1. Bi2Au3Pd2Si3 in P2/m: DFT-PBEsol mean density of states in a window of roughly ±0.2 eV centred on E_F 0.320 states/eV per atom